First-principles data

At the r²SCAN level, a Zn atom (bonded to 4 O; 2.42 Å from the defect) at interstitial H (charge -1; as H on metal; nearest metals In at 1.9 Å, Zn at 1.9 Å, Zn at 2.4 Å, In at 2.5 Å and Ga at 3.2 Å) in amorphous In-Ga-Zn oxide (In:Ga:Zn = 5:1:6) (remark: not checked against measurements; a learned potential made the glass; usually not the lowest form at this charge; without the cell's charged background, about 0.2 eV higher per unit of positive charge; with the core hole its sign may differ) shows an initial-state Zn 1s core-level binding energy shift relative to the Zn average in the defect-free film of 0.01 eV and a defect-induced initial-state shift in the Zn 1s binding energy of the same atom of 0.01 eV.
At the r²SCAN level, a Zn atom (bonded to 5 O; 3.23 Å from the defect) at interstitial H (charge +1; as a hydroxyl; nearest metals Zn at 2.4 Å, Zn at 2.4 Å, Zn at 2.4 Å, Zn at 2.5 Å and Zn at 2.5 Å) in indium zinc oxide (amorphous, 1 In per 5 Zn) (remark: not checked against measurements; a learned potential made the glass; without the cell's charged background, about 0.2 eV higher per unit of positive charge; with the core hole its sign may differ) shows an initial-state Zn 1s core-level binding energy shift relative to the Zn average in the defect-free film of -0.43 eV and a defect-induced initial-state shift in the Zn 1s binding energy of the same atom of -0.14 eV.
At the r²SCAN level, a Zn atom (bonded to 4 O; 3.32 Å from the defect) at an O vacancy (charge +2; the missing O was bonded to 1 In and 4 Zn; nearest metals Zn at 2.0 Å, Zn at 2.0 Å, In at 2.3 Å, Zn at 2.8 Å and Zn at 2.9 Å) in amorphous In-Zn oxide (In:Zn = 1:3) (remark: not checked against measurements; a learned potential made the glass; without the cell's charged background, about 0.2 eV higher per unit of positive charge; with the core hole its sign may differ) shows an initial-state Zn 1s core-level binding energy shift relative to the Zn average in the defect-free film of -0.20 eV and a defect-induced initial-state shift in the Zn 1s binding energy of the same atom of -0.01 eV.
According to r²SCAN, a Zn atom (bonded to 4 O; 2.40 Å from the defect) at interstitial H (charge -1; as a hydroxyl; nearest metals Zn at 2.3 Å, Zn at 2.4 Å, In at 2.5 Å, Zn at 2.8 Å and Zn at 3.1 Å) in amorphous In-Ga-Zn oxide (In:Ga:Zn = 1:1:2) (remark: not checked against measurements; a learned potential made the glass; metals trap two of the electrons, and in HSE06 such forms are almost never as stable as charge +1; without the cell's charged background, about 0.2 eV higher per unit of positive charge; with the core hole its sign may differ) has an initial-state Zn 1s core-level binding energy shift relative to the Zn average in the defect-free film of 0.07 eV and a defect-induced initial-state shift in the Zn 1s binding energy of the same atom of 0.03 eV.
At the r²SCAN level, a Zn atom (bonded to 5 O; to 4 O without the defect; 3.91 Å from the defect) at an O vacancy (charge 0; the missing O was bonded to 2 In and 1 Zn; nearest metals In at 1.7 Å, Zn at 1.7 Å, In at 1.8 Å, Zn at 3.4 Å and Zn at 3.5 Å) in indium zinc oxide (amorphous, 1 In per 1 Zn) (remark: not checked against measurements; a learned potential made the glass; with the core hole its sign may differ) shows an initial-state Zn 1s core-level binding energy shift relative to the Zn average in the defect-free film of -0.06 eV and a defect-induced initial-state shift in the Zn 1s binding energy of the same atom of -0.23 eV.
At the r²SCAN level, a Zn atom (bonded to 4 O; 3.93 Å from the defect) at interstitial H (charge -1; as a hydroxyl; nearest metals Zn at 2.5 Å, Zn at 2.5 Å, Zn at 2.6 Å, Zn at 2.6 Å and Zn at 3.1 Å) in amorphous Ga-Zn oxide (Ga:Zn = 1:5) (remark: not checked against measurements; a learned potential made the glass; metals trap two of the electrons, and in HSE06 such forms are almost never as stable as charge +1; includes a lasting rearrangement of the glass; without the cell's charged background, about 0.2 eV higher per unit of positive charge; with the core hole its sign may differ) shows an initial-state Zn 1s core-level binding energy shift relative to the Zn average in the defect-free film of 0.07 eV and a defect-induced initial-state shift in the Zn 1s binding energy of the same atom of 0.11 eV.
According to r²SCAN, a Zn atom (bonded to 4 O; 2.46 Å from the defect) at interstitial H (charge -1; as a hydroxyl; nearest metals Zn at 2.4 Å, Zn at 2.4 Å, Zn at 2.5 Å, Zn at 2.5 Å and Ga at 2.6 Å) in amorphous InGaZnO4 of low density (4.75 g/cm³) (remark: not checked against measurements; a learned potential made the glass; it may ionize in a larger cell; metals trap two of the electrons, and in HSE06 such forms are almost never as stable as charge +1; without the cell's charged background, about 0.2 eV higher per unit of positive charge; with the core hole its sign may differ) has an initial-state Zn 1s core-level binding energy shift relative to the Zn average in the defect-free film of 0.12 eV and a defect-induced initial-state shift in the Zn 1s binding energy of the same atom of 0.04 eV.
According to r²SCAN, a Zn atom (bonded to 5 O; 3.18 Å from the defect) at interstitial H (charge -1; as a hydroxyl; nearest metals In at 2.6 Å, In at 2.7 Å, Zn at 2.8 Å, Ga at 2.8 Å and Zn at 3.2 Å) in amorphous In-Ga-Zn oxide (In:Ga:Zn = 2:1:1) (remark: not checked against measurements; a learned potential made the glass; it may ionize in a larger cell; metals trap two of the electrons, and in HSE06 such forms are almost never as stable as charge +1; without the cell's charged background, about 0.2 eV higher per unit of positive charge; with the core hole its sign may differ) has an initial-state Zn 1s core-level binding energy shift relative to the Zn average in the defect-free film of 0.10 eV and a defect-induced initial-state shift in the Zn 1s binding energy of the same atom of 0.11 eV.
According to r²SCAN, a Zn atom (bonded to 4 O; 3.97 Å from the defect) at an O vacancy holding two H (charge +2; as one H on metal and a hydroxyl; the missing O was bonded to 4 Zn; nearest metals Zn at 2.0 Å, Zn at 2.3 Å, Zn at 2.3 Å, Zn at 2.3 Å and Zn at 3.5 Å) in amorphous multicomponent oxide with In, Ga and Zn cations in a mole ratio of 1:1:4 (remark: not checked against measurements; a learned potential made the glass; without the cell's charged background, about 0.2 eV higher per unit of positive charge; with the core hole its sign may differ) has an initial-state Zn 1s core-level binding energy shift relative to the Zn average in the defect-free film of -0.07 eV and a defect-induced initial-state shift in the Zn 1s binding energy of the same atom of -0.19 eV.
At the r²SCAN level, a Zn atom (bonded to 4 O; 3.54 Å from the defect) at an O vacancy holding one H (charge +1; as H on metal; the missing O was bonded to 2 In, 1 Ga and 1 Zn; nearest metals Zn at 2.0 Å, In at 2.1 Å, Ga at 2.3 Å, In at 2.5 Å and Zn at 3.2 Å) in amorphous multicomponent oxide with In, Ga and Zn cations in a mole ratio of 3:1:2 (remark: not checked against measurements; a learned potential made the glass; without the cell's charged background, about 0.2 eV higher per unit of positive charge; with the core hole its sign may differ) shows an initial-state Zn 1s core-level binding energy shift relative to the Zn average in the defect-free film of 0.41 eV and a defect-induced initial-state shift in the Zn 1s binding energy of the same atom of 0.06 eV.
According to r²SCAN, a Zn atom (bonded to 5 O; 3.62 Å from the defect) at an O vacancy holding one H (charge -1; as H on metal; the missing O was bonded to 1 In, 2 Ga and 1 Zn; nearest metals Ga at 1.8 Å, In at 2.0 Å, In at 2.2 Å, Zn at 2.5 Å and In at 3.2 Å) in amorphous multicomponent oxide with In, Ga and Zn cations in a mole ratio of 1:2:1 (remark: not checked against measurements; a learned potential made the glass; the structure isn't a minimum in HSE06; metals trap two of the electrons, and in HSE06 such forms are almost never as stable as charge +1; without the cell's charged background, about 0.2 eV higher per unit of positive charge; with the core hole its sign may differ) has an initial-state Zn 1s core-level binding energy shift relative to the Zn average in the defect-free film of -0.71 eV and a defect-induced initial-state shift in the Zn 1s binding energy of the same atom of -0.36 eV.
According to r²SCAN, a Zn atom (bonded to 4 O; 2.49 Å from the defect) at interstitial H (charge +1; as a hydroxyl; nearest metals Zn at 2.5 Å, Zn at 2.5 Å, Zn at 2.7 Å, Zn at 2.9 Å and Zn at 3.2 Å) in amorphous Ga-Zn oxide (Ga:Zn = 1:2) (remark: not checked against measurements; a learned potential made the glass; includes a lasting rearrangement of the glass; without the cell's charged background, about 0.2 eV higher per unit of positive charge; with the core hole its sign may differ) has an initial-state Zn 1s core-level binding energy shift relative to the Zn average in the defect-free film of 0.13 eV and a defect-induced initial-state shift in the Zn 1s binding energy of the same atom of -0.14 eV.